Crystal  System  Method  Remark  Result
amorphous In-Ga mixed oxide with a molar In-to-Ga ratio of 1:1  O atom (bonded to 3 In; 3.47 Å from the defect) at an O vacancy holding one H (charge +1; as H on metal; the missing O was bonded to 2 In and 1 Ga; nearest metals In at 1.8 Å, In at 2.0 Å, Ga at 2.8 Å, In at 3.6 Å and Ga at 3.7 Å)  r2SCAN  such values missed their lab check; a learned potential made the glass; includes a lasting rearrangement of the glass  quadrupole coupling C_Q of ¹⁷O 5.39 MHz; field-gradient asymmetry η 0.39
low-density non-crystalline InGaZnO4 (mass density 5.53 g/cm³)  O atom (bonded to 1 Ga and 3 Zn; 3.80 Å from the defect) at an O vacancy (charge 0; the missing O was bonded to 1 In, 1 Ga and 1 Zn; nearest metals Zn at 2.2 Å, In at 2.2 Å, Ga at 2.6 Å, Zn at 3.2 Å and Zn at 3.3 Å)  HSE06 on r2SCAN geometries  such values missed their lab check; a learned potential made the glass; it may ionize in a larger cell  quadrupole coupling C_Q of ¹⁷O 1.59 MHz
amorphous In-Ga-Zn-O (In:Ga:Zn = 3:1:2)  O atom (bonded to 3 In and 1 Zn; 3.22 Å from the defect) at interstitial H (charge -1; as H on metal; nearest metals In at 1.7 Å, In at 3.1 Å, In at 3.3 Å, Ga at 3.6 Å and Zn at 3.7 Å)  HSE06 on r2SCAN geometries  such values missed their lab check; a learned potential made the glass; usually not the lowest form at this charge; the sign means little, as η is near 1  quadrupole coupling C_Q of ¹⁷O 2.79 MHz
amorphous In-Ga-Zn-O (In:Ga:Zn = 1:3:2)  O atom (bonded to 2 Ga and 1 Zn at 1.81 to 2.07 Å) (the lower in coupling of 2 such), defect-free quenched configuration #7  LAK on r2SCAN geometries  such values missed their lab check; a learned potential made the glass  quadrupole coupling C_Q of ¹⁷O 3.62 MHz